Simulation summary

## ZB gallium arsenide, substitutional silicon on the arsenic site adjacent to substitutional zinc on the gallium site, charge -1, spin 1/2, about C3v symmetry, nucleus: As with 1 Zn at 2.43 Å and 3 Ga at 2.43 to 2.44 Å, 4.02 Å from the atom with the most spin, mean of 3 alike
DD-PBE0 on HSE06 geometries results
⁷⁵As NQCC: -51.9 MHz
local spin population from Voronoi analysis: 0.035 electrons